Calculated properties

- vanadia in P2_1/m, metal: Li, role: cathode, start: crystal: r²SCAN+D4 (remark: the crystal is unstable) average voltage vs. Li down to 1.5 V 2.88 V